RPBE//rev-vdW-DF2 run on CCHCCHO on Ru(10-11) (remark: the same calculation in rev-vdW-DF2 missed its lab check) finished: formation energy (against CH4(g), H2O(g) and H2(g)) = 5.26 eV
optB88-vdW//rev-vdW-DF2 run on H(ads) on Mo(110) with an existing N(CH3)2 coverage of 4.5 nm⁻², 1.12 nm² cell (remark: the same calculation in rev-vdW-DF2 missed its lab check on clean surfaces) finished: formation energy (against H2(g)) = -0.67 eV, change in adsorption energy from the clean surface (positive if weaker) = 0.01 eV